Simulation summary

According to HSE06, an O vacancy near the nitrided SiO2/4H-SiC interface (polar faces) (3.9 Å into the amorphous SiO2 from interface 1, the Si face, (0001), of 4H-SiC against nitrided SiO2, at a site bonded to 2 Si) (remark: one site in one model; one charge is only metastable; this method missed its lab check) has a thermodynamic transition level ε(0/-1) relative to the valence band maximum of amorphous SiO2 of 5.95 eV and a (0/-1) charge transition level below the CBM of amorphous SiO2 of 1.52 eV.